Simulation summary

Formula & Case & Method & Remark & Result \\
\hline
amorphous indium gallium oxide with an atomic In:Ga ratio of 1:5 & Ga atom (bonded to 4 O; 2.57 Å from the defect) at interstitial H (charge -1; as a hydroxyl; nearest metals Ga at 2.5 Å, Ga at 2.6 Å, Ga at 2.8 Å, Ga at 3.0 Å and Ga at 3.2 Å) & LAK on r2SCAN geometries & such values missed their lab check; a learned potential made the glass; metals trap two of the electrons, and in HSE06 such forms are almost never as stable as charge +1; includes a lasting rearrangement of the glass & nuclear quadrupole coupling constant C_Q of ⁷¹Ga 23.8 MHz \\
amorphous Ga-Zn oxide (Ga:Zn = 5:1) & Ga atom (bonded to 4 O at 1.84 to 1.90 Å) (the lower in coupling of 2 such), defect-free, quenched sample 7 & HSE06 on r2SCAN geometries & such values missed their lab check; a learned potential made the glass; the sign means little, as η is near 1 & nuclear quadrupole coupling constant C_Q of ⁷¹Ga 15.2 MHz \\
amorphous gallium zinc oxide with an atomic Ga:Zn ratio of 2:1 & Ga atom (bonded to 4 O; 2.76 Å from the defect) at an O vacancy holding one H (charge +1; as H on metal; the missing O was bonded to 3 Ga; nearest metals Ga at 1.8 Å, Ga at 1.9 Å, Ga at 2.8 Å, Ga at 3.5 Å and Ga at 3.7 Å) & r2SCAN meta-GGA & such values missed their lab check; a learned potential made the glass; includes a lasting rearrangement of the glass & nuclear quadrupole coupling constant C_Q of ⁷¹Ga 14.4 MHz; ηQ 0.51 \\
amorphous Ga2O3 & Ga atom (bonded to 5 O; 2.00 Å from the defect) at an O vacancy (charge 0; the missing O was bonded to 4 Ga; nearest metals Ga at 2.0 Å, Ga at 2.1 Å, Ga at 2.3 Å, Ga at 2.3 Å and Ga at 3.1 Å) & r2SCAN meta-GGA & such values missed their lab check; a learned potential made the glass; the sign means little, as η is near 1 & nuclear quadrupole coupling constant C_Q of ⁷¹Ga 19.1 MHz; ηQ 0.99 \\
amorphous indium gallium oxide with an atomic In:Ga ratio of 1:2 & Ga atom (with a share of the trapped electrons; neighbours O at 1.85, 1.86 and 2.00 Å; nearest metal In at 2.79 Å; 1.47 Å from the defect) at an O vacancy (charge 0; the missing O was bonded to 2 In and 1 Ga; nearest metals Ga at 1.5 Å, In at 1.8 Å, In at 2.3 Å, Ga at 3.4 Å and Ga at 3.4 Å) & HSE06 on r2SCAN geometries & such values missed their lab check; a learned potential made the glass & nuclear quadrupole coupling constant C_Q of ⁷¹Ga 19.9 MHz; ηQ 0.53 \\
amorphous InGaZnO_x (In/Ga/Zn molar ratio 1/4/1) & Ga atom (bonded to 4 O; 3.83 Å from the defect) at an O vacancy holding two H (charge 0; as two H on metals; the missing O was bonded to 3 Ga and 1 Zn; nearest metals Ga at 1.7 Å, Ga at 2.0 Å, Ga at 2.4 Å, Zn at 2.7 Å and Ga at 3.5 Å) & LAK on r2SCAN geometries & such values missed their lab check; a learned potential made the glass & nuclear quadrupole coupling constant C_Q of ⁷¹Ga 14.1 MHz \\